## NbOI2-structured monolayer NbOBr2, under -2% biaxial strain, relaxed from a polar initial structure
LDA results
remark: the same calculation in r2SCAN+rVV10 missed its lab check; it has no polar well
polar displacement of the metals along the metal-oxygen chain axis: 0.000 Å

## Ru2P (Pnma), r2SCAN structure, axes b < a < c
PBEsol + Boltzmann transport with a constant relaxation time results
remark: the same calculation in r2SCAN missed its lab check on Hall coefficients for a constant mean free path; a component's sign depends on the scattering that is assumed
ordinary Hall coefficient R0 at 295 K in a weak field parallel to a (negative for electron-like carriers): -3.93 ×10⁻¹⁰ m³/C
ordinary RH (B ∥ b, B → 0, 295 K): -9.99 ×10⁻¹⁰ m³/C
RH (ordinary, B → 0, B ∥ c, T = 295 K, negative if electron-like): -3.43 ×10⁻¹⁰ m³/C
ordinary RH at 295 K (low-field limit, directional average, negative if electron-like): -5.79 ×10⁻¹⁰ m³/C

## gaseous WOF4, 10 Pa partial pressure, N2 buffer gas at 100 Pa
unimolecular rate theory on ωB97M(2)//PBE0-D3(BJ) results
remark: the same calculation in ωB97M-V missed its lab check on main-group rates
upper bound on the total one-step unimolecular decomposition rate constant, as log10(k/s⁻¹), at 100 °C: -56.5
upper bound on the total one-step unimolecular decomposition rate constant, as log10(k/s⁻¹), at 200 °C: -40.7
upper bound on the total one-step unimolecular decomposition rate constant, as log10(k/s⁻¹), at 300 °C: -30.4
upper bound on the total one-step unimolecular decomposition rate constant, as log10(k/s⁻¹), at 400 °C: -23.2

## reaction H3PO4 + Zr(OH)3(OSi(OH)3) → Zr(OH)3(OP(O)(OH)2) + Si(OH)4 in aqueous solution, 1 molar in pure water, molecules treated as undissociated, explicit solvent omitted
PBE0-D3(BJ)/SMD//B3LYP-D4 results
remark: checked against only a few measurements
reaction free energy at 25 °C: -12.5 kJ/mol

## single Cu atom adsorbed on a pseudomorphic Pt bilayer on Ir(111)
transition-state theory on r2SCAN+rVV10 results
remark: not checked against measurements; the added element's arrangement is assumed; only a scale, as the barrier is under 3 kT
hopping rate per path in the easiest direction at 400 °C: 1.4e+11 s⁻¹

## bare Mo(110) slab, reaction InMe3 → InMe2* + Me* (InMe3 = trimethylindium) at a full inhibitor layer of (dimethylamino)trimethylsilane (bound by SiMe3(NMe2) → SiC5H14N* + ½ H2; 2.0 per nm²), surface cell area 1.54 nm², p = 10 Pa
transition-state theory on rev-vdW-DF2//r2SCAN+rVV10 results
remark: not checked against measurements; from a constrained structure, not a true saddle; the inhibitors move aside, over an unknown barrier; the top may be a constrained point on the way into the layer; with estimated vibrations
Arrhenius activation energy for reaction from the adsorbed state (250 °C): 0.66 eV
log k (base 10, k in s⁻¹) for the surface reaction from the adsorbed state at 250 °C: 4.7
log10 of the probability of reaction per gas-surface collision at 250 °C: -9.3

## pair of neutral Mg and Os atoms in vacuum, lowest state found, E_int/Vnn, with Vnn the nuclear repulsion energy
scalar-relativistic r2SCAN results
remark: not checked against measurements; lacks spin-orbit coupling, which matters here
interatomic screening function at 0.9 Å separation: 0.0115
interatomic screening function at 1 Å separation: 0.00812
interatomic screening function at 1.1 Å separation: 0.00569
interatomic screening function at 1.2 Å separation: 0.00399
interatomic screening function at 1.3 Å separation: 0.00284
interatomic screening function at 1.4 Å separation: 0.00203

## self-trapped holes (a peroxide at charge +2) in amorphous In-Ga-Zn oxide (In:Ga:Zn = 2:3:1)
DD-PBE0 results
remark: a learned potential made the glass; not checked against measurements, and a related check on crystals missed
standard deviation among valence-band-edge sites of the +2/0 charge-state transition level: 0.21 eV
standard deviation of the (+2/0) charge transition level above the VBM, across sites at the top of the valence band: 0.23 eV

## amorphous mixed oxide of indium, gallium and zinc in the atomic proportions 10:1:1, In atom (bonded to 5 O at 2.05 to 2.29 Å), quenched sample no. 3, free of defects
HSE06 on r2SCAN geometries results
remark: such values missed their lab check, which had only other elements; a learned potential made the glass; the sign means little, as η is near 1
¹¹⁵In NMR quadrupolar coupling parameter C_Q: -285 MHz

## splitting of Ge(OH)3-OSiH3 (model cluster for the oxide of SiGe) at its Ge–O bond by HF together with H3O⁺ in aqueous medium, 3 additional explicit water molecules, 1 M preassociated etchant, associative pathway
ωB97M-V/C-PCM//B3LYP-D4 results
remark: this method missed its lab check
effective activation Gibbs energy at 25 °C (maximum rise above the lowest preceding minimum, reactants included): 44.2 kJ/mol
log10 of the reaction rate per bond in 1/s from the Eyring equation at 25 °C with the preassociated etchant complex at 1 M: 5.0

## pristine p(2×2)-reconstructed Ge(100) with buckled dimers, surface Ge atom (bonded to 3 Ge, and to N of the adsorbate; 0.5 Å below the adsorbate-free surface's top heavy atom) beside intact adsorbed SiMe3(NMe2), at a coverage of 0.78/nm²
PBEsol ΔSCF on r2SCAN+rVV10 geometries results
remark: its lab check passed, but had no case like this; a 3p hole stands in for the 3d one
BE(Ge 3d5/2) relative to E_vac of the surface prior to adsorption (single-line experimental calibration): 34.14 eV
XPS chemical shift of Ge 3d5/2 from the substrate component: 0.32 eV

## amorphous indium-zinc oxide (2:1 In:Zn), In atom (neighbours O at 2.12, 2.14, 2.15, 2.32, 2.40 and 2.45 Å; nearest metal Zn at 2.94 Å; 4.39 Å from the defect) at an O vacancy (charge +1; the missing O was bonded to 3 In; nearest metals In at 2.0 Å, In at 2.1 Å, In at 2.9 Å, In at 3.2 Å and In at 3.7 Å)
HSE06 on r2SCAN geometries results
remark: not checked against measurements; a learned potential made the glass; it may ionize in a larger cell; this method's Ga and In couplings were 30 to 70% too small in two measured radicals; the isotropic part lacks core polarization; this form is never the stable one in HSE06
¹¹⁵In hyperfine tensor average (Axx + Ayy + Azz)/3: 136 MHz
weakest principal hyperfine coupling to the indium-115 nucleus: 134 MHz
¹¹⁵In A-tensor principal value (middle by absolute value): 135 MHz
¹¹⁵In A-tensor principal value (largest by absolute value): 138 MHz

## gaseous NH2I⁻, doublet, in loosely held pieces, anion of: iodoamine
ωB97X-D3(BJ) results
shortest N–H interatomic distance: 1.032 angstrom
N–I interatomic distance: 3.749 angstrom

## GaAs (F-43m) at a substitutional Cd doping level of 3.4×10²⁰ cm⁻³ (Ga-site dopant fraction x = 1.56%), periodic dopants in the neutral charge state, lattice vectors of the r2SCAN-relaxed undoped host, spin-orbit effects omitted
TASK on r2SCAN geometries results
remark: not checked against measurements
calculated band gap Eg of the undoped host: 1.543 eV

## pair of neutral Be and Mg atoms in vacuum, different orbitals for different spins, lowest state found
scalar-relativistic CCSD(T) results
remark: unlike r2SCAN's
Nα − Nβ at R = 2 Å: 0.00

## non-crystalline GeO2, reaction Ge-O + HF → Ge-F + H-O of one molecule with one Ge-O bond, one site picked for a low-lying product, d(Ge–O) = 1.77 Å, ∠Ge–O–Ge = 114°, attacked Ge bound to 4 O, leaving O to 2 Ge
r2SCAN+rVV10 results
remark: barely checked against measurements; a learned potential made the glass; probably about 0.2 eV too low, to judge by coupled cluster on molecules
TS energy (relative to the isolated molecule and bare glass): 0.03 eV
ETS − E(lowest state of the molecule beside the bond): 0.48 eV